DFT results

In3GaP3As (space group No. 6), (001) in-plane biaxial strain of -2.25% by TM (remark: doubtful: the cell isn't fully relaxed) => calculated band gap 0.68 eV